First-principles data

formula  symmetry  method  result
Y3Co8Al  R3m  r2SCAN meta-GGA  theoretical band gap 0.00 eV
NiGeTeO6  P-31c  r2SCAN+U  elastic constant C11 353 GPa; elastic constant C12 155 GPa; elastic constant C13 77.7 GPa; elastic constant C33 201 GPa; elastic constant C44 64.7 GPa; elastic constant C15 -5.4 GPa
Cs2PaOBr5  I4mm  r2SCAN+rVV10  electron DOS mass mde 30 m_e; effective density of states in the conduction band at room temperature 4e+21 cm⁻³; E_CB2 − E_CB1 0.16 eV; effective mass of holes 2.1 m_e; hole density-of-states effective mass 5.3 m_e; NV (300 K) 3.1e+20 cm⁻³
Mg2RuIrSn4  Amm2  r2SCAN meta-GGA  EFG Vzz (Ru) -3.80 ×10²¹ V/m²; EFG asymmetry parameter η at the Ru site 0.82; unsigned quadrupole coupling constant (QCC) of Ru 42.3 MHz; frequency of the uppermost Ru NQR line 11.5 MHz
Ti4Mo2Ga3C3  C2/c  r2SCAN meta-GGA  EFG Vzz (Mo) 1.94 ×10²¹ V/m²; EFG asymmetry parameter η at the Mo site 0.53; unsigned quadrupole coupling constant (QCC) of Mo 1.03 MHz; frequency of the uppermost Mo NQR line 0.295 MHz
Mg3In4Sn  C2/m  r2SCAN meta-GGA  EFG Vzz (Sn) -18.3 ×10²¹ V/m²; EFG asymmetry parameter η at the Sn site 0.84
Tl2AgBr3Cl  Amm2  r2SCAN+rVV10 shifted to the HSE06 gap  theoretical energy difference ΔE (absorption onset minus band gap) 0.14 eV; photon energy hν at the 10 per micron onset of direct absorption 0.98 eV; direct optical absorption coefficient α at λ = 589 nm 6.4 per μm; ideal solar conversion efficiency of a 0.5 micron thick PV cell without phonon-assisted absorption 23.9 %
FeNiPd4  C2/m  r2SCAN meta-GGA  fractional change in magnetic moment per fractional change in volume 0.19; bulk modulus −V(∂P/∂V) 178 GPa